DFT results

With mBEEF, we obtain for an In_Sc center in ScZrTe (P4/nmm) (sublattice concentration 1/8) (remark: doubtful: it includes the strain energy of another functional's geometry) a substitution energy of 2.42 eV.

With r²SCAN+D3(BJ)-ATM, we obtain for O substituting for N (site 4 of 4) in GaAl3N4 (Cc) (1 in 16) a substitution energy of -0.32 eV.

Calculations on a Fe_Nb center in double perovskite Sr2AlNbO6 (sublattice concentration 1/4) with HSE (remark: doubtful: it includes the strain energy of another functional's geometry) yield a substitution energy of 8.08 eV.

Calculations on a Re_Ni center in fluorite-type NiSi2 (sublattice concentration 1/8) with MACE-MPA-0 (machine-learned potential) yield a substitution energy of 1.64 eV.

Calculations on Sb substituting for Se (site 3 of 4) in Hf5S4Se4Te2 (Cm) (1 in 8) with r²SCAN+D3(BJ)+SOC (remark: doubtful: it includes the strain energy of another functional's geometry) yield a substitution energy of 2.66 eV.

With rev-vdW-DF2, we obtain for a P_N center (site 1 of 3) in YScN2 (C2) (sublattice concentration 1/24) (remark: doubtful: it includes the strain energy of another functional's geometry) a substitution energy of 2.65 eV.

Calculations on Zn substituting for Al (13-fold site) in Mn3Al9Si (P63/mmc) (1 in 18) with SOGGA11 (remark: doubtful) yield a substitution energy of 0.16 eV.

Calculations on Zn substituting for Cd in wurtzite CdTe (P63mc) (1 in 18) with r²SCAN yield a substitution energy of 0.09 eV.

Calculations on a Co_Ni center in NiHfP2 (P4/nmm) (sublattice concentration 1/8) with r²SCAN yield a substitution energy of 0.21 eV.

With MS1, we obtain for a Te_Sb center in ordered Ga0.25Al0.75Sb (I-42m) (sublattice concentration 1/20) (remark: doubtful: it includes the strain energy of another functional's geometry) a substitution energy of 0.39 eV.

Calculations on Mn substituting for Pt in TaPtCuZn (F-43m) (1 in 8) with GGA-PBEsol yield a substitution energy of 1.73 eV.

With rev-vdW-DF2, we obtain for a Br_Te center in La2BiTe (R-3m) (sublattice concentration 1/7) (remark: doubtful: it includes the strain energy of another functional's geometry) a substitution energy of 0.19 eV.

With vdW-DF-cx, we obtain for a Pd_V center in trirutile WV2O6 (sublattice concentration 1/8) (remark: doubtful: it includes the strain energy of another functional's geometry) a substitution energy of 4.79 eV.

With SevenNet-l3i5+D3(BJ) (machine-learned potential), we obtain for a P_S center (site 1 of 2) in CrS2 (R3m) (sublattice concentration 1/32) (remark: doubtful: it relaxed to a cell whose proportions differ from the given one's by over 8%) a substitution energy of 0.37 eV.

With GGA-PBEsol, we obtain for Sn substituting for V (8-fold site) in V3Mn4Si (R-3m) (1 in 12) a substitution energy of 1.45 eV.

With r²SCAN, we obtain for an Au_Cu center (site 4 of 5) in CoCu7 (P2/m) (sublattice concentration 1/28) a substitution energy of 0.02 eV.